First-principles data

Formula	Space group	System	Functional	Theoretical energy gap [eV]	experiment
PbSn2ZnSe4	P1	-	sX-LDA	0.73	-
AgNiO2	-	(001) film, about 7 Å thick (on the ordered crystal's own axes), with Cu for the outermost Ag	HSE	0.00	-
Ti3MoC4	C2/m	-	r²SCAN+D3(BJ)	0.00	-
Ta2WCu	P4/mmm	(110) face, film thickness 9.2 Å	HSE	0.00	-
TaWN2	Cmc2_1	(110) face, film thickness 12.2 Å	DFT-LDA	0.00	-
Li2ZnSiS4	C2	-	r²SCAN	3.76	Li2ZnSiS4 (orthorhombic): band gap = 3.9 eV
KCuTe	-	(11-20)-oriented film, thickness: approx. 11 Å, indexing: ordered cell, substitution: Cs for outermost K	HSE	2.21	-
ScZrRuFe	F-43m	(110) surface, 4.5 Å film	HSE03	0.00	-
Ti3Sn	Cmcm	-	HSE	0.00	-
TiGeO4	I-4m2	-	r²SCAN	2.84	-
IrRhIn2	Fm-3m	(110) face, film thickness 9.1 Å	HISS+SOC	0.00	-
Hf2ZrS5Te	P1	-	r²SCAN+D3(BJ)	1.00	-